DFT results

rhombohedral Sn4SSeTe2 [R3m] by r2SCAN meta-GGA => density 5.915 g/cm³, mean distance to the nearest neighbour 2.946 Å, lattice constant a 4.333 Å, lattice constant c 43.57 Å, mean distance from the Sn site to its 6 nearest neighbours 3.101 Å
orthorhombic Li3NbSe2Te2 [Cmm2] by HSE06 hybrid DFT => lattice constant a 8.812 Å, lattice constant b 9.454 Å, lattice constant c 6.464 Å, density 3.249 g/cm³, mean distance to the nearest neighbour 2.526 Å
tetragonal BaCaCu [I4mm] by GGA-PBEsol (remark: without LO-TO splitting) => highest zone-center phonon frequency 158 cm-1
tetragonal GdScCu2O2Te2 [P4mm] by r2SCAN meta-GGA => theoretical band gap 0.66 eV